First-principles data

Calculations on the (101) surface of Au2In in I4/mcm (13.6 Å film) with r²SCAN+D3(BJ)-ATM yield an electron work function of 4.61 eV.